We ran DFT-PBEsol on Ru3WSi4 (R3) and found that its electronic DOS in a window of about ±0.2 eV centered on the Fermi energy is 0.572 states/eV per atom, its Voigt–Reuss–Hill shear modulus is 106.7 GPa, its aggregate Young's modulus Y (VRH) is 278.3 GPa, its c11 is 400.4 GPa, its c12 is 157.9 GPa and its c13 is 141.1 GPa.